Computed values

Task: estimate the GGA-PBEsol result for the (100) surface of HfMn4P2 in P42/mnm (10.1 Å film) (remark: doubtful).
Answer: magnetization M 0.41 Bohr magnetons per atom